compound  system  functional  remark  net GPC (W, 100 °C) [atoms/nm²]  net GPC (W, 200 °C) [atoms/nm²]  net GPC (W, 300 °C) [atoms/nm²]  net GPC (W, 400 °C) [atoms/nm²]
thermal ALD of W on W(110) from WO2Cl2, then CH3CH2OH  doses: 10 Pa for 2 s then 100 Pa for 10 s, with 5 s purges  a mean-field microkinetic model on rev-vdW-DF2 (worse than guessing on published processes)  this model missed its lab check; saturation is unsure, as dense layers rebuild the surface; no growth of W; that may be false, as this functional puts deposition too far uphill  0.00  0.00  0.00  0.00